Simulation summary

LAK on r2SCAN geometries predicts that an O atom (bonded to 1 In, 1 Ga and 2 Zn; 2.91 Å from the defect) at interstitial H (charge +1; as a hydroxyl; nearest metals In at 2.6 Å, In at 2.6 Å, Zn at 2.8 Å, In at 2.8 Å and Zn at 3.0 Å) in a-InGaZnO4 (low density, 4.75 g/cc) (remark: such values missed their lab check; a learned potential made the glass; the sign means little, as η is near 1) has a ¹⁷O quadrupolar coupling constant C_Q of -1.87 MHz.